Formula  Space group  System  Theory  Remark  Result
KLaNb2O6  P4/mmm  -  r²SCAN  -  DOS near E_F (about ±0.2 eV) 0.277 states/eV per atom
Li2PdIn  F-43m  -  GGA-PBE  -  V/N 16.5 Å³ per atom
defect chalcopyrite Ga2CdSe4  -  -0.5% biaxial strain in the (001) plane  SevenNet-l3i5 (machine-learned potential)  -  E_strained − E_unstrained 0.151 meV per atom; average in-plane stress (tensile positive) -0.179 GPa
ferroelectric LiNbO3  R3c  +1.5% biaxial strain in the (11-20) plane  GLLB-SC  doubtful  effective mass of electrons 1.54 m_e
MgGeN2  R3m  -0.75% biaxial strain in the (0001) plane  PET-OMat-S (machine-learned potential)  -  V/N 12.2 Å³ per atom
Al2GaYN4  P-42m  -  GGA-PBEsol  -  effective mass of electrons 0.23 m_e
MoS2  -  two-dimensional structure  HSE06@PBE  -  theoretical band gap E_g 2.33 eV
MgZn7O8  Pm  -1.5% uniaxial strain along [001]  WC  -  direction-averaged hole mass m_h (harmonic mean) 0.560 m_e
ilmenite-type MnNiO3  R-3  -2.4% biaxial strain in the (11-20) plane, other dimensions held  GGA-PBEsol  doubtful  direction-averaged hole mass m_h (harmonic mean) 1.254 m_e
Sc5GaN6  P-6m2  +3% uniaxial strain along [0001]  r²SCAN  -  average Poisson strain -0.723 %
Ti2LaKO6  Amm2  -  MACE-MPA-0 (machine-learned potential)  without LO-TO splitting  highest-frequency Γ mode without LO–TO splitting 739 1/cm
Al2NP  P-6m2  -  PBE0  -  theoretical E_g^dir 2.481 eV
Ag3InO2  R-3m  -  MACE-MPA-0 (machine-learned potential)  -  V/N 19.6 Å³ per atom
MnNbSi  P-62m  -  SCAN  -  net magnetic moment μ 0.77 μ_B/atom
NbSeI2  -  sheet, +2.4% biaxial strain in its plane  HSE  -  ionization energy 5.78 eV
SiSSe  P3m1  -  PET-OMat-S+D3(BJ) (machine-learned potential)  -  lowest ω_opt(Γ) (< 0 if imaginary) 175.8 1/cm